Computed values

Calculations on the band of the scissor of NH2 bonded to two Mo (2 modes per cell) at the reacting site after the step N2H4 → NH2* + NH2* (N2H4 dissociates at its N-N bond) on pristine Mo(110) (cell area 1.1 nm²) with r²SCAN+rVV10 (remark: not checked against measurements; the product may have lower forms) yield an infrared intensity (per cell, field normal to the surface) of 54 km/mol.

Calculations on the band of the Al-Cl stretch of Cl bonded to Al and Ir (one mode per cell) at the reacting site after the step AlCl3 → AlCl2* + Cl* on pristine Ir(111) (cell area 1.0 nm²) with DFT (PBEsol) (remark: not checked against measurements; the product may have lower forms) yield an infrared intensity (per cell, field normal to the surface) of 4.7 km/mol.

Calculations on the band of the bend of OH bonded to Si (the highest in wavenumber of 3 such; one mode per cell) at the reacting site before the step O-Ru(C5H5)(CO)2* + H2O → O-Ru(OH)(CO)2* + CpH (earlier: RuCpEt(CO)2 binds at O-H and loses Et as C2H6) on alpha-cristobalite SiO2 (101) surface carrying 4.9 × 10¹⁴ single silanols/cm² (cell area 1.6 nm²) with DFT (PBEsol) (remark: not checked against measurements) yield an infrared intensity (per cell, field normal to the surface) of 45 km/mol.

Calculations on the band of the antisymmetric C-H stretch of CH3 bonded to N (the 3rd highest in wavenumber of 3 such; one mode per cell) at the reacting site after the step N-H* + Hf(NMe2)4 → N-Hf(NMe2)3* + HNMe2 on β-Si3N4(10-10) surface terminated with 4.5 NH2 and 4.5 NH per nm² (cell area 1.3 nm²) with DFT (PBEsol) (remark: not checked against measurements; the product may have lower forms) yield an infrared intensity (per cell, field normal to the surface) of 12 km/mol.

Calculations on the band of the umbrella of CH3 bonded to three Ru (one mode per cell) at the reacting site after the step GaMe3 → GaMe2* + Me* on pristine Ru(0001) (cell area 1.0 nm²) with rev-vdW-DF2 (remark: not checked against measurements; the product may have lower forms) yield an infrared intensity (per cell, field normal to the surface) of 11 km/mol.

Calculations on the band of the W-O stretch of O bonded to Hf and three W (mixed with the Hf-O stretch of O bonded to Hf and three W; Hf-O stretch of O bonded to Hf and two W; the highest in wavenumber of 3 such; one mode per cell) at the reacting site after the step HfCl4 → HfCl3* + Cl* on W(110), with half a layer of O in threefold hollows (2×1) (1.1 nm² cell) with r²SCAN+rVV10 (remark: not checked against measurements; the product may have lower forms) yield an infrared intensity (per cell, field normal to the surface) of 0.5 km/mol.

With r²SCAN+rVV10, we obtain for the band of the rock of CH3 bonded to C (mixed with the rock of CH2 bonded to C and N; the lower in wavenumber of 2 such; 2 modes per cell) at the reacting site after the step N-H* + Hf(NEtMe)4 → N-Hf(NEtMe)3* + HNEtMe on AlN(10-10) surface with each top-layer Al capped by one NH2 and each top-layer N by one H (cell area 0.9 nm²) (remark: not checked against measurements; noisy force constants; the product may have lower forms) an infrared intensity (per cell, field normal to the surface) of 2.0 km/mol.

With r²SCAN+rVV10, we obtain for the band of the bend of OH bonded to two Hf (mixed with the bend of OH bonded to Hf and Mo; the 3rd highest in wavenumber of 4 such; one mode per cell) at the reacting site after the step O-H* + MoO2Cl2 → O-MoO2Cl* + HCl on a-HfO2 with 6.7 surface OH sites per nm² (cell area 1.2 nm²) (remark: not checked against measurements; one small patch, and a learned potential made the glass; the product may have lower forms) an infrared intensity (per cell, field normal to the surface) of 4.1 km/mol.